Relaxed structures from a DFT study of interstitial O near the interface of amorphous HfO2 on amorphous InGaZnO4

They can include metastable forms and reference structures, such as a clean host or a free molecule. Learned potentials proposed many of the starting structures, and made any amorphous part.

A periodic cell (Ga40Hf80In40O321Zn40), relaxed in HSE06:
521
Lattice="11 11 0 -11 11 0 0 0 26.3517" pbc="T T T"
O 7.868 12.05 0.048
O -4.977 8.371 0.101
O 6.024 8.419 0.121
O -3.153 11.913 0.07
In -9.288 9.335 0.227
In 1.706 9.314 0.252
O 4.318 5.748 0.435
O 4.334 16.732 0.419
O -5.854 11.072 0.472
O 5.156 11.088 0.481
Ga 0.869 4.325 0.726
O -7.59 8.277 0.667
O 3.411 8.278 0.687
Ga 0.97 15.275 0.811
In -1.481 2.152 0.875
O -0.61 5.602 0.898
In -1.528 13.105 0.867
Zn -5.785 13.002 1.025
Zn 5.233 13.02 1.014
O -0.398 16.625 1.024
O 0.188 7.968 1.123
O 0.208 19.024 1.119
O -3.366 9.7 1.546
O 7.646 9.772 1.511
Zn 6.953 7.415 1.556
Zn -4.022 7.509 1.619
O -3.823 5.419 1.699
O -3.837 16.345 1.711
In -6.191 9.548 1.812
In 4.861 9.549 1.815
In -1.303 20.573 1.839
In -1.303 9.537 1.875
O -10.256 10.316 1.854
O 0.744 10.289 1.865
In -9.12 12.04 1.924
O 0.778 2.847 2.001
O 1.835 5.359 1.993
In 1.91 12.017 1.954
Zn -3.752 11.536 2.061
Zn 7.271 11.581 2.064
O 0.877 13.843 2.099
O 1.93 16.328 2.079
Ga -2.007 5.498 2.238
In 3.617 6.598 2.225
O -7.357 13.132 2.232
O 3.683 13.119 2.244
Ga -1.993 16.474 2.194
In 3.638 17.588 2.219
O -2.213 18.395 2.227
O -2.208 7.426 2.328
O -4.368 13.384 2.367
O 6.63 13.411 2.372
Ga 0.642 17.723 2.43
Ga 0.628 6.752 2.461
O -1.762 3.657 2.63
O -1.754 11.841 2.641
O 9.256 11.874 2.644
O -1.727 14.643 2.615
O -5.658 7.742 2.784
O 5.353 7.722 2.774
O -7.806 10.426 2.834
O 3.214 10.405 2.84
Zn 2.934 3.763 2.917
Zn 6.193 15.199 2.918
Zn 2.964 14.726 2.986
Zn -4.819 15.172 2.954
O 1.96 7.804 3.131
O 1.954 18.809 3.107
O -5.158 10.819 3.4
O 5.869 10.822 3.402
O 4.486 4.872 3.482
O 4.521 15.879 3.506
O -0.541 5.911 3.647
Ga -9.385 9.594 3.557
Ga 1.631 9.595 3.583
Zn -6.776 11.9 3.727
Zn 4.254 11.887 3.73
O -0.544 16.929 3.667
In 0.102 3.841 3.794
Zn -2.838 13.439 3.817
Zn 8.157 13.445 3.842
In 0.119 14.869 3.827
O -0.711 9.286 3.933
O -0.73 20.288 3.9
O -9.787 11.603 4.104
O 1.224 11.577 4.111
O -3.346 5.98 4.545
In -1.892 7.588 4.525
O -3.343 16.984 4.54
In -1.879 18.574 4.487
O 1.983 4.004 4.608
In -0.808 11.364 4.591
In 10.189 11.359 4.586
In -5.213 7.171 4.746
In 5.798 7.172 4.738
O 1.997 14.98 4.675
Ga -4.162 10.364 4.848
Ga 6.854 10.358 4.853
O 3.687 6.842 4.952
O -3.724 8.633 4.989
O 7.293 8.627 4.97
O -4.218 14.273 5.019
O 3.679 17.848 4.952
O 6.789 14.261 5.051
O -0.799 2.635 5.192
O -2.826 11.657 5.229
O 8.18 11.656 5.238
O -0.792 13.63 5.194
O -8.962 9.421 5.422
O 2.048 9.413 5.443
O -7.257 12.677 5.414
O 3.754 12.653 5.416
In 3.624 4.843 5.552
In 3.632 15.859 5.575
Ga -3.748 4.809 5.904
Ga -3.742 15.81 5.895
Ga -8.009 8.027 6.131
Ga 3.004 8.015 6.141
In -8.992 11.601 6.086
In 2.015 11.605 6.095
Zn 5.44 13.145 6.065
Zn -5.561 13.15 6.058
O -5.366 5.616 6.323
O -5.02 11.078 6.33
O 5.993 11.065 6.339
O -5.365 16.607 6.31
O -1.086 7.491 6.466
O -0.047 10.738 6.496
O -1.094 18.493 6.454
O -0.054 21.733 6.494
O -6.262 8.477 6.729
O 4.748 8.473 6.732
Zn 0.382 8.785 6.755
Zn 0.369 19.783 6.755
Ga -0.365 3.038 6.938
Ga -0.359 14.037 6.941
Ga -3.26 11.967 7.081
Ga 7.739 11.967 7.088
O 0.066 4.748 7.438
O -2.676 4.891 7.406
O 1.818 7.417 7.389
O 0.062 15.751 7.437
O -2.678 15.888 7.403
O 1.811 18.425 7.385
Ga -6.133 10.148 7.471
Ga 4.87 10.145 7.478
O 0.995 1.907 7.6
O 3.291 4.512 7.572
Ga -1.238 6.081 7.585
O 0.998 12.908 7.607
O 3.288 15.517 7.588
Ga -1.242 17.085 7.575
Zn -5.462 6.973 7.737
Zn 5.546 6.96 7.728
O -7.878 10.7 7.699
O 3.129 10.707 7.705
O -4.521 13.241 7.698
O 6.472 13.236 7.71
O -1.808 2.162 7.766
O -1.805 13.16 7.763
Zn 1.738 5.602 8.094
O -2.553 10.587 8.072
O 8.448 10.593 8.089
Zn 1.732 16.609 8.098
In -0.615 11.374 8.43
In 10.39 11.377 8.433
O -3.83 7.291 8.701
O 7.176 7.291 8.694
O 0.584 9.527 8.831
O 0.583 20.529 8.837
In -3.199 3.454 8.925
In -3.194 14.448 8.926
O -5.264 10.408 9.04
O 5.733 10.413 9.051
Zn 2.032 2.257 9.153
Zn 2.032 13.258 9.162
Ga 4.202 4.533 9.26
O 4.512 6.429 9.27
O -0.76 6.66 9.33
In -3.452 9.199 9.27
In 7.546 9.197 9.273
Ga -8.639 9.992 9.255
Ga 2.358 9.992 9.253
Ga 4.198 15.539 9.268
O 4.499 17.439 9.274
O -0.763 17.66 9.324
Zn -5.494 12.389 9.446
Zn 5.501 12.401 9.45
O -7.063 13.683 9.541
O 3.932 13.69 9.557
O -7.382 8.905 10.019
O 3.624 8.896 9.986
O -4.894 15.477 10.009
O 6.102 15.485 10.002
O 2.394 5.402 10.114
Ga -0.112 8.32 10.058
O 2.383 16.402 10.123
Ga -0.117 19.32 10.06
O -8.85 11.468 10.275
O 2.152 11.463 10.281
O -3.822 12.955 10.287
O 7.178 12.962 10.288
O -0.906 0.911 10.395
O -0.915 11.897 10.389
In 6.327 6.598 10.545
Ga 3.15 7.139 10.542
O -2.003 3.964 10.61
In -4.682 6.603 10.552
O -1.733 9.012 10.594
O -2.008 14.956 10.62
Ga 3.142 18.137 10.551
O -1.737 20.015 10.6
Ga -1.387 5.688 10.784
Ga -1.393 16.683 10.775
O 1.365 2.755 10.941
O 1.356 13.752 10.947
O 1.381 7.906 11.065
O -4.523 8.78 11.088
O 6.465 8.782 11.085
Ga -6.093 9.843 11.101
Ga 4.898 9.857 11.074
O 1.371 18.899 11.071
O -5.967 11.669 11.294
O 5.034 11.681 11.299
In -2.667 11.69 11.383
In 8.331 11.682 11.368
Zn 0.639 11.627 11.548
Ga 1.705 4.409 11.632
O -2.834 6.436 11.613
Zn -10.352 11.624 11.554
In -7.615 12.846 11.56
In 3.378 12.848 11.575
Ga 1.684 15.408 11.638
O -2.834 17.436 11.603
Zn -4.218 14.372 11.693
Zn 6.78 14.373 11.692
O -0.009 5.204 11.899
O -6.466 6.742 11.877
O 4.545 6.737 11.878
O -0.029 16.211 11.911
O 3.499 3.92 12.136
O 3.47 14.92 12.161
In -1.136 3.252 12.469
In -2.418 8.458 12.534
In -1.159 14.267 12.504
In -2.43 19.452 12.539
O 0.285 9.97 12.569
O 0.293 20.968 12.569
O 4.19 9.427 12.74
O -6.753 9.43 12.791
Ga 4.462 5.224 12.89
Ga 1.043 8.342 12.948
O -3.073 13.185 12.904
O 7.94 13.187 12.889
Ga 4.455 16.226 12.88
O -2.902 10.52 13.024
O 8.115 10.523 13.017
Ga 1.037 19.337 12.954
O 6.18 15.547 13.142
O -0.206 1.59 13.196
O -0.231 12.582 13.185
O -4.816 15.529 13.173
O -0.616 7.491 13.339
O -8.341 12.042 13.322
O 2.646 12.041 13.334
O 2.002 6.72 13.44
Zn 5.484 8.243 13.41
O 1.983 17.713 13.448
O -0.628 18.502 13.366
Zn -5.469 8.27 13.491
O 1.19 3.939 13.585
O 1.14 14.933 13.589
Zn -3.241 5.811 13.702
Zn -3.258 16.815 13.742
O -3.765 7.649 13.83
O 7.191 7.632 13.79
Zn 10.276 10.748 13.946
O -1.603 4.621 13.985
Zn -0.72 10.746 13.957
O -1.645 15.632 14.02
Hf 0.225 5.741 14.118
Zn -7.712 10.35 14.146
Zn 3.274 10.329 14.139
Hf 0.205 16.742 14.134
Hf 1.457 2.149 14.465
Hf 1.419 13.137 14.461
Hf -3.564 11.985 14.647
Hf 7.44 12.01 14.625
O 4.244 5.517 14.715
O 1.826 8.873 14.742
O 4.247 16.536 14.704
O 1.869 19.882 14.728
O -5.332 13.258 15.095
O 5.665 13.313 15.07
Hf 2.977 7.157 15.249
O 4.683 8.241 15.245
O -6.282 8.212 15.325
Hf 2.981 18.153 15.251
O -2.013 10.925 15.4
O 8.98 10.924 15.396
Hf -5.343 15.238 15.391
Hf 5.671 15.278 15.399
O -10.314 11.342 15.511
O 0.677 11.343 15.527
O -3.645 5.215 15.656
O 6.07 10.902 15.673
O -2.563 13.386 15.734
O 8.462 13.389 15.715
O -3.697 16.25 15.744
O 1.642 5.684 15.816
O -4.885 10.841 15.753
O 2.857 13.64 15.846
O 1.629 16.683 15.808
O 0.136 2.816 15.936
O -0.795 6.032 15.904
O -8.098 13.634 15.858
O 0.089 13.824 15.923
O -0.815 17.022 15.933
O 3.384 10.742 16.052
O -7.624 10.759 16.061
Hf -1.815 4.303 16.195
Hf -1.829 15.289 16.242
Hf 4.505 12.313 16.502
Hf -0.971 1.198 16.567
Hf -0.984 12.188 16.602
Hf -6.447 12.275 16.566
O 7.542 8.346 16.71
Hf 5.778 9.116 16.693
Hf 1.291 9.741 16.705
Hf -9.655 9.763 16.69
Hf -5.161 9.035 16.775
O -3.491 8.043 16.929
O 2.407 7.872 17.124
O -0.193 8.264 17.131
O 2.409 18.864 17.125
O -0.169 19.306 17.061
O -5.629 15.25 17.326
O 5.394 15.307 17.337
Hf 0.603 6.415 17.436
Hf 0.602 17.444 17.423
Hf 1.783 3.356 17.491
Hf 1.722 14.352 17.481
O -0.111 4.349 17.65
O -0.172 15.308 17.693
O 5.115 7.428 17.817
O -0.546 10.599 17.817
O 10.472 10.633 17.81
O -5.912 7.421 17.925
Hf -1.978 19.887 17.948
O -2.694 4.646 17.958
O 5.808 12.483 18.027
O -2.733 15.604 18.014
Hf -1.964 8.749 18.133
O -5.1 12.475 18.091
Hf -4.356 17.064 18.078
Hf -4.274 6.111 18.176
O -1.645 2.019 18.293
O 2.25 10.258 18.335
O -1.701 12.974 18.319
O -7.503 13.25 18.268
O 3.444 13.319 18.265
O -8.738 10.267 18.351
O -5.91 9.922 18.523
O 5.098 9.92 18.508
O 2.072 16.158 18.537
O 2.096 5.165 18.551
O -3.063 10.376 18.559
O 7.973 10.5 18.558
O 1.016 12.905 18.575
O 1.058 1.981 18.661
Hf -7.476 8.494 19.021
Hf 3.523 8.525 18.984
O -2.916 18.271 18.959
O -2.896 7.193 19.207
Hf -5.724 14.219 19.201
Hf 5.188 14.223 19.151
O -0.401 17.162 19.235
Hf -1.179 3.806 19.305
O -0.446 6.123 19.315
Hf -1.265 14.793 19.353
Hf -1.356 11.414 19.647
Hf 9.634 11.457 19.636
O -5.252 16.337 19.622
O -5.189 5.29 19.71
O 1.632 7.779 19.66
Hf -4.711 11.176 19.739
Hf 6.282 11.254 19.739
Hf 2.53 11.844 19.664
Hf -8.422 11.852 19.675
O 1.651 18.783 19.68
O -1.057 19.903 19.902
O -1.046 8.962 19.97
O 6.811 13.501 20.158
O -4.08 13.76 20.247
Hf 1.336 5.784 20.363
O -6.375 12.298 20.396
O 4.529 12.271 20.361
Hf 1.33 16.757 20.365
O -2.389 4.774 20.547
O 4.214 7.593 20.615
O -8.009 9.932 20.615
O 2.972 9.923 20.596
O -10.508 11.168 20.589
O 0.498 11.167 20.607
Hf -1.748 17.94 20.616
O 0.423 4.028 20.708
O -6.77 7.587 20.667
O 0.41 15.013 20.703
O -2.27 15.948 20.672
O -1.311 2.215 20.76
O -1.292 13.191 20.754
O -6.884 14.822 20.766
O 4.146 14.822 20.798
Hf -1.772 6.681 20.918
O -2.932 11.162 20.916
O 8.081 11.187 20.926
Hf 0.772 9.121 21.022
Hf 0.785 20.134 21.022
O -5.034 9.876 21.435
O 5.969 9.901 21.406
O -8.712 12.971 21.388
O 2.243 12.984 21.373
Hf 4.55 5.713 21.522
Hf 4.628 16.709 21.605
Hf -3.509 3.539 21.734
O 0.131 7.034 21.736
O 0.087 18.02 21.697
Hf 0.391 2.224 21.855
O -3.131 7.801 21.855
Hf 0.361 13.216 21.896
Hf -3.413 14.711 21.903
O -3.055 18.803 21.862
O 2.479 5.926 21.986
O 2.494 16.924 21.974
Hf 4.151 9.234 22.241
O -4.634 16.29 22.157
O -4.525 5.198 22.285
Hf -6.844 9.21 22.26
Hf -6.85 13.338 22.328
Hf 4.097 13.316 22.317
Hf -3.116 9.743 22.378
Hf 7.885 9.79 22.385
O -0.941 20.564 22.536
O 2.053 8.689 22.585
O -0.949 9.535 22.56
O 2.036 19.67 22.575
O -6.954 11.219 22.838
O 4.031 11.206 22.84
O -2.073 5.64 22.871
O 6.125 13.418 22.873
O -4.804 13.494 22.953
O -5.947 7.374 23.1
O 4.996 7.383 23.067
O 4.104 4.278 23.198
O 4.108 15.273 23.214
O -2.482 16.304 23.244
O -2.344 2.908 23.261
O -2.189 13.734 23.272
O 0.605 0.811 23.437
Hf 1.462 17.949 23.438
O 0.367 3.375 23.509
Hf 1.501 6.974 23.455
O 0.608 11.782 23.464
Hf -3.962 17.762 23.452
Hf -3.782 6.703 23.564
O 0.443 14.356 23.566
O 7.099 8.841 24.041
O -2.5 11.06 24.002
O 8.496 11.102 23.997
O -3.748 8.727 24.1
Hf -1.33 4.403 24.34
O -7.743 13.102 24.292
O 3.244 13.078 24.291
Hf -0.602 10.382 24.366
Hf 10.384 10.413 24.358
Hf -1.296 15.251 24.428
O -7.087 9.256 24.498
O 3.917 9.257 24.519
Hf -3.622 12.844 24.533
O -0.031 17.028 24.523
O 0.064 6.02 24.585
O -4.893 11.236 24.559
O 6.097 11.329 24.594
Hf 7.267 13.007 24.59
O 2.922 6.344 24.691
O 2.889 17.34 24.688
O -5.145 5.823 24.885
O 0.605 8.62 24.896
Hf -6.892 11.226 24.867
Hf 4.11 11.219 24.88
O -5.124 16.832 24.914
O 0.611 19.603 24.881
Hf 1.188 2.059 24.991
Hf 1.214 13.022 25.034
Hf 3.971 4.36 25.169
Hf 4.002 15.347 25.181
O -2.738 18.041 25.197
O -2.536 6.323 25.277
Hf -6.474 7.406 25.318
Hf 4.537 7.416 25.362
O -2.769 3.593 25.622
O 5.555 14.066 25.737
O -2.739 14.349 25.689
Hf -3.743 9.95 25.796
Hf 7.275 10.019 25.771
O -5.502 14.104 25.807
O -2.342 16.8 25.798
O -0.221 0.818 25.892
O -0.27 3.342 25.932
Hf -0.865 7.252 25.873
O -1.713 9.211 25.892
O -0.25 11.779 25.903
Hf -0.822 18.265 25.914
O -1.661 20.321 25.905
O 2.237 3.686 25.993
O -0.208 14.305 26.039
O 2.296 14.64 26.037
O -8.641 11.381 26.109
O 2.356 11.374 26.133
Zn -4.128 4.854 26.238
Zn -4.2 15.651 26.264
